La2ZnTi2O8 (P-4m2, No. 115) by r2SCAN meta-GGA (remark: signs depend on the cell's orientation) => d15 coefficient 3.5 pC/N, d31 coefficient 0.7 pC/N